Calculated properties

With r2SCAN, we obtain for ordered MgSe0.75Te0.25 [Cm] ([010] axis strained uniaxially by -1%) a volume of 28 Å³/atom.
Calculations on ZnSn2PbS4 [Cm] with MACE-MPA-0 (machine-learned potential) yield a volume of 26 Å³/atom.
Calculations on PtIrMoTa [Pmmm] with r2SCAN yield a volume of 15 Å³/atom.
Calculations on Pb2GeSiO8 [C2/m] with r²SCAN+rVV10 yield a volume of 11 Å³/atom.
Calculations on In2Ag2SeS3 [C2] with PBEsol yield a volume of 25 Å³/atom.
Calculations on PbTlFCl2 [P2_1/m] with rev-vdW-DF2 yield a volume of 28 Å³/atom.
Calculations on Y2S2Te [P-3m1] with r²SCAN-L yield a volume of 26 Å³/atom.
Calculations on Sc2LaNi [P4mm] with r²SCAN+rVV10 yield a volume of 23 Å³/atom.
Calculations on VLiRbKTe4 [I-4] with r²SCANh yield a volume of 38 Å³/atom.
With PBEsol, we obtain for NbTaK2O6 [Imm2] (ε_biax = +2% in the (010) plane) a volume of 13 Å³/atom.
Calculations on Lu2B2O4SeS [Cm] with PBEsol yield a volume of 18 Å³/atom.
Calculations on Ga2Sb2SeSTe4 [P2/m] with rVV10 yield a volume of 29 Å³/atom.
With HSE06, we obtain for AuB [P4/nmm] a volume of 12 Å³/atom.
Calculations on ordered Mo0.5W0.5Ge2 [Cmmm] with r²SCAN+SOC yield a volume of 15 Å³/atom.
Calculations on LiTiNO [Pmmn] with PBEsol yield a volume of 9 Å³/atom.
Calculations on Li2SiS3 [Cc] with PBEsol yield a volume of 19 Å³/atom.